MgGeO3 (Pnma): calculated and measured properties

Bulk modulus
- calculated, r2SCAN+rVV10: 137 GPa
- measured: 229 GPa (perovskite)